[GGA-PBEsol] hexagonal elemental ruthenium (Ru) [No. 194], random substitution of ruthenium by sulfur, 6.2 per 100 lattice sites: shortest distance from S to the nearest S = 3.13 Å, shortest distance from S to the nearest Ru = 2.27 Å, shortest distance from Ru to the nearest Ru = 2.54 Å